DFT results

PBEsol gives a (10-11)-oriented surface of hcp Al [P6_3/mmc] (slab thickness = 10.9 Å) an E_surf of 1.02 J m-2. When Al (Fm-3m) is measured, the mean surface energy is 0.98 J/m².
HSE06 predicts that a (100)-oriented surface of NiPdCo2 [I-4m2] (slab thickness = 7.3 Å) (remark: doubtful: it includes the strain energy of another functional's geometry) has an E_surf of 1.38 J m-2.
HSE06 predicts that the (001) surface of CaTiF6 [Fm-3m] (12.3 Å film) has an E_surf of 0.30 J m-2.
HSE06 predicts that the (010) surface of MnRhP [Pnma] (7.2 Å film) (remark: doubtful: it includes the strain energy of another functional's geometry) has an E_surf of 1.65 J m-2.
SevenNet-l3i5 (machine-learned potential) predicts that a (10-10)-oriented surface of AlGa2Ni4Y [R-3m] (slab thickness = 4.6 Å) has an E_surf of 1.25 J m-2.
PBEsol predicts that a (010)-oriented surface of CrCu2Na2Te4 [C2/m] (slab thickness = 5.9 Å) has an E_surf of 0.49 J m-2.
HSE06 gives the (11-20) surface of Sc2SeS [R3m] (10.9 Å film) (remark: doubtful: it includes the strain energy of another functional's geometry) an E_surf of 1.15 J m-2.
LDA gives a (010)-oriented surface of AlAg2Mn2S6 [C2/m] (slab thickness = 10.1 Å) (remark: doubtful: it includes the strain energy of another functional's geometry) an E_surf of 0.68 J m-2.